1. amorphous SiO2 with one OH group per six Si atoms (Si36O75H6 model), reaction Si-OH + HF → Si-F + H2O of one molecule with one Si-OH bond, attack at Si 4-fold coordinated by O, leaving O linked to 1 H and 1 Si with a 118° bond angle, one 1.6 Å bond chosen for low product energy: PBE0-D3(BJ) on r²SCAN+rVV10 geometries (remark: not checked against measurements; the glass is a bond-switching model) energy of the molecule beside the bond before it reacts (relative to the free gas and the empty glass) -0.24 eV
2. non-crystalline SiC hydrogenated to 42 at.% H (cell formula Si40C44H60), reaction Si-Si + HF → Si-F + H-Si of one molecule with one Si-Si bond, one typical scissile bond of 2.21 Å, first coordination shell of the attacked Si: 1 H, 2 C, 1 Si, of the leaving Si: 3 C, 1 Si at 88°, 100° and 115° from the bond: PBE0-D3(BJ) on r²SCAN+rVV10 geometries (remark: not checked against measurements; the glass is a bond-switching model) energy of the molecule beside the bond before it reacts (relative to the free gas and the empty glass) -0.32 eV
3. amorphous silicon oxyfluoride (SiOF) whose F atomic fraction is 7% (represented by Si36F8O68), reaction Si-O + NH3 → Si-NH2 + H-O of one molecule with one Si-O bond, attack at the Si of one SiO4 unit, 1.62 Å bond taken as typical, leaving O shared by 2 Si with a bridging angle of 150°: PBE0-D3(BJ) on r²SCAN+rVV10 geometries (remark: not checked against measurements; the glass is a bond-switching model) energy of the molecule beside the bond before it reacts (relative to the free gas and the empty glass) -0.33 eV
4. Si27C18O45H54 model of organosilicate glass (SiCOH) with a methyl-to-silicon ratio of 2:3, reaction Si-CH3 + HCl → Si-Cl + CH4 of one molecule with one Si-CH3 bond, single typical site: bond length 1.84 Å, Si under attack with 3 O and 1 C neighbors, departing C with 3 H and 1 Si neighbors and angles to the bond of 107°, 112° and 113°: rev-vdW-DF2 on r²SCAN+rVV10 geometries (remark: not checked against measurements; the glass is a bond-switching model) energy of the molecule beside the bond before it reacts (relative to the free gas and the empty glass) 0.06 eV
5. hydrogenated amorphous silicon carbonitride (SiCN:H) with 39% H (modelled as Si36N22C28H54), reaction Si-C + H2O → Si-OH + H-C of one molecule with one Si-C bond, at one 1.89 Å bond picked for a low product, with the attacked Si bonded to 1 H, 1 N and 2 C, and the leaving C to 1 H and 3 Si at angles of 90°, 110° and 146° to the bond: r²SCAN on r²SCAN+rVV10 geometries (remark: not checked against measurements; the glass is a bond-switching model) energy of the molecule beside the bond before it reacts (relative to the free gas and the empty glass) -0.27 eV
6. BPSG dielectric containing three boron and two phosphorus atoms per 14 silicon atoms (represented by Si28B6P4O75), reaction Si-O + H2O → Si-OH + H-O of one molecule with one Si-O bond, attack at Si 4-fold coordinated by O, leaving O linked to 1 P and 1 Si with a 137° bond angle, one 1.65 Å bond chosen for low product energy: PBE0-D3(BJ) on r²SCAN+rVV10 geometries (remark: not checked against measurements; the glass is a bond-switching model) energy of the molecule beside the bond before it reacts (relative to the free gas and the empty glass) 0.09 eV
7. SiO2 (amorphous), reaction Si-O + H2S → Si-SH + H-O of one molecule with one Si-O bond, breaking one 1.64 Å bond, chosen for its low saddle-point energy, between an attacked Si with 4 O ligands and a leaving O linking 2 Si at an angle of 128°: PBE0-D3(BJ) on r²SCAN+rVV10 geometries (remark: not checked against measurements; a learned potential made the glass) energy of the molecule beside the bond before it reacts (relative to the free gas and the empty glass) -0.41 eV
8. amorphous SiOCN (hydrogen content 11 at.%, cell composition Si40O40N18C10H14), reaction Si-N + HF → Si-F + H-N of one molecule with one Si-N bond, cleavage of one typical 1.72 Å bond between the attacked Si (bonded to 2 O, 2 N) and N (bonded to 3 Si, at 118° and 118° to the cleaved bond): PBE0-D3(BJ) on r²SCAN+rVV10 geometries (remark: not checked against measurements; the glass is a bond-switching model) energy of the molecule beside the bond before it reacts (relative to the free gas and the empty glass) -0.15 eV
9. amorphous SiBCN (hydrogen content 8 at.%, cell composition Si28B24N54C8H10), reaction B-C + HF → B-F + H-C of one molecule with one B-C bond, one 1.59 Å bond picked for low TS energy, with 2 N and 1 C on the attacked B and 3 B and 1 Si on the leaving C, whose other bonds make 99°, 116° and 126° with the reacting bond: PBE0-D3(BJ) on r²SCAN+rVV10 geometries (remark: not checked against measurements; the glass is a bond-switching model; this glass's gap and easiest reactions may be those of defects) energy of the molecule beside the bond before it reacts (relative to the free gas and the empty glass) -0.74 eV
10. amorphous hydrogenated silicon carbonitride (a-SiCN:H) containing 21 at.% hydrogen (Si46N32C26H28 model), reaction Si-C + HF → Si-F + H-C of one molecule with one Si-C bond, scission of one typical 1.91 Å bond, first shell of attacked Si: 2 N + 2 C, of departing C: 4 Si, Si–C–Si angles involving this bond 98°, 118° and 137°: rev-vdW-DF2 on r²SCAN+rVV10 geometries (remark: not checked against measurements; the glass is a bond-switching model; this glass's gap and easiest reactions may be those of defects) energy of the molecule beside the bond before it reacts (relative to the free gas and the empty glass) 0.31 eV
11. Si2N2O (amorphous), reaction Si-N + NH3 → Si-NH2 + H-N of one molecule with one Si-N bond, one representative bond, d(Si–N) = 1.75 Å, forming ∠Si–N–Si = 90° and 151°, attacked Si bound to 4 N, leaving N to 3 Si: r²SCAN on r²SCAN+rVV10 geometries (remark: not checked against measurements; a learned potential made the glass; other bonds change too) energy of the molecule beside the bond before it reacts (relative to the free gas and the empty glass) 0.83 eV
12. organosilicate glass (SiCOH) with CH2 as a quarter of its bridges (modelled as Si32C16O48H32), reaction Si-O + NH3 → Si-NH2 + H-O of one molecule with one Si-O bond, at one 1.62 Å bond picked for a low transition state, with the attacked Si bonded to 4 O, and the leaving O to 2 Si at an angle of 135° to the bond: PBE0-D3(BJ) on r²SCAN+rVV10 geometries (remark: not checked against measurements; the glass is a bond-switching model) energy of the molecule beside the bond before it reacts (relative to the free gas and the empty glass) -0.19 eV